A neutral In vacancy (site 2 of 4) in In4GaP5 in Cm (30-atom cell) was studied in DFT (PBE) (remark: doubtful), where its net spin moment of the cell equals 1 μB.
K₄I₂BrCl in I4/mmm, no. 139 was studied in DFT (PBEsol), where its mean electron effective mass equals 0.32 m_e.